According to PBEsol+DMFT, trigonal NbZrCN [No. 156] has a long-time d-shell moment in the paramagnet (maximum over sites) of 0.086 μ_B and a maximum equal-time d-shell moment of 1.620 μ_B.
According to PBEsol, triclinic La4GeP2Se [No. 2] has a density of states within about 0.4 eV of the Fermi energy of 0.353 states/eV per atom.